{"compound": "Ag2Bi2ZrO4Se2", "space_group": "I4/mmm", "system": "+1.5% biaxial strain in the (001) plane, other dimensions held", "method": "mBJ", "directional harmonic mean hole mass ⟨1/mh*⟩⁻¹ [m_0]": 0.781}